Computed values

Calculations on a solute Mn atom at the [1-10] symmetric tilt CSL boundary Σ19(331) in FCC Cu (solute in place of a boundary-plane Cu atom, 1 per 1.11 nm²) with r²SCAN (remark: this method missed its lab check) yield a solute segregation energy, referenced to a substitutional site in bulk Cu (negative values favour segregation) of -0.13 eV.